First-principles data

| Crystal | System | Functional | Remark | Result |
|---|---|---|---|---|
| O vacancy near where Al2O3 meets the (0001) face of 4H-SiC | 2.9 Å into the amorphous Al2O3 from interface 1, the Si face, (0001), of 4H-SiC against Al2O3, at a site bonded to 3 Al | HSE06 hybrid DFT | one site in one model | net spin moment (charge state +2) 0.00 μB; shortest distance across the vacancy, Al-Al (charge state +2) 3.92 Å |
| in-layer S interstitial in free-standing GaS monolayer | - | HSE06 hybrid DFT | such sites, shapes and spins missed their lab check | net spin moment (charge +2) 0.0 μB; net spin moment (charge +1) 1 μB; net spin moment (charge 0) 0.0 μB; net spin moment (charge -1) 1 μB; net spin moment (charge -2) 0.0 μB |
| H_i near the amorphous SiO2/amorphous InGaZnO4 interface, model 2 | 5.0 Å into the amorphous InGaZnO4 from interface 1, bonded to 1 O at charge +1, bonded to 2 In at charge -1 | HSE06 hybrid DFT | one site in one model | net spin moment (charge state -1) 0.00 μB; length of the H atom's shortest bond, to In (charge state -1) 1.897 Å; intrinsic atomic orbital (IAO) charge of the H atom (charge state -1) -0.19 e |
| O vacancy near the amorphous Al2O3/amorphous InGa3Zn2O8 interface | 3.1 Å into the amorphous Al2O3 from interface 2, at a site bonded to 3 Al | HSE06 hybrid DFT | one site in one model | net spin moment (charge state +1) 1 μB; shortest distance across the vacancy, Al-Al (charge state +1) 2.87 Å; largest Hirshfeld spin of one atom, on Al (charge state +1) 0.34 μB |
| single oxygen vacancy with an added NH unit near the amorphous Al2O3/amorphous InGaZnO4 heterointerface | 0.7 Å into the amorphous InGaZnO4 from interface 2 | HSE06 hybrid DFT | one site in one model; the passivant doesn't stay bonded at the defect | net spin moment (charge state +4) 0.00 μB |
| near-interface Si dangling bond with three Si back-bonds at Al2O3/Si(001) | 0.6 Å into the Si from interface 2, the lower (001) face of Si against Al2O3 | HSE06 hybrid DFT | one site in one model | net spin moment (charge state 0) 1 μB; length of the Si atom's shortest bond, to Si (charge state 0) 2.33 Å; intrinsic atomic orbital (IAO) charge of the Si atom (charge state 0) -0.06 e; largest Hirshfeld spin of one atom, on Si (charge state 0) 0.58 μB |
| isolated selenium atom on freestanding graphene with a one-ring, six-atom nanopore whose 6 rim carbons are replaced by nitrogen | where it lands | RPBE-D3(0) on r2SCAN+rVV10 geometries | - | net spin moment 0.88 μB |
| defect complex V_O + 2 F near the heterointerface of an amorphous Al2O3 film on amorphous In3GaZn2O8 | 0.4 Å into the amorphous Al2O3 from interface 1 | HSE06 hybrid DFT | one site in one model | net spin moment (charge state 0) 0.00 μB |
| Se vacancy with added H near the interface of amorphous HfO2 on monolayer WSe2 | 1.6 Å into the monolayer WSe2 from interface 1 | HSE06+D3(BJ) | one site in one model | net spin moment (charge state -2) 1 μB; length of the H atom's shortest bond, to W (charge state -2) 1.826 Å; intrinsic atomic orbital (IAO) charge of the H atom (charge state -2) -0.18 e; largest Hirshfeld spin of one atom, on W (charge state -2) 0.58 μB |
| N at the S position paired with a vacancy of S across the layer in a free-standing 2H-MoS2 monolayer | - | HSE06 hybrid DFT | such sites, shapes and spins missed their lab check | net spin moment (charge +1) 0.0 μB; distance from the N atom to its nearest neighbour, Mo (charge +1) 1.92 Å; Bader charge of the N atom (charge +1) -1.34 e; net spin moment (charge 0) 1 μB; distance from the N atom to its nearest neighbour, Mo (charge 0) 1.92 Å; Bader charge of the N atom (charge 0) -1.33 e |
| H substituting for S in free-standing monolayer 1T-SnS2 | - | HSE06 hybrid DFT | such sites, shapes and spins missed their lab check | net spin moment (charge -1) 0.0 μB; distance from the H atom to its nearest neighbour, Sn (charge -1) 1.76 Å; Bader charge of the H atom (charge -1) -0.37 e |
| O vacancy near the interface of orthorhombic Hf0.5Zr0.5O2(100) on amorphous SiO2 | 0.6 Å into the amorphous SiO2 from interface 1, at a site bonded to 1 Hf + 1 Si | HSE06 hybrid DFT | one site in one model | net spin moment (charge state +2) 0.00 μB; shortest distance across the vacancy, Si-Hf (charge state +2) 4.36 Å |